First-principles data

Formula, Case, Method, Remark, Base-10 logarithm of the rate constant in s⁻¹ at 200 °C, Base-10 logarithm of the rate constant in s⁻¹ at 300 °C, Base-10 logarithm of the rate constant in s⁻¹ at 400 °C
inward diffusive transport of hydrogen at the stepped (10-15)-oriented Ru surface, "at 9.9 H nm⁻² (10 in the cell), for the most weakly bound atom with the others left on the surface: lowest-energy site within 2.15 Å → lowest-energy site 2.15 to 4.3 Å deep, tunneling ignored", r²SCAN+rVV10 + harmonic transition-state theory on rescaled rev-vdW-DF2 geometries and vibrations, not checked against measurements, 5.0, 6.4, 7.4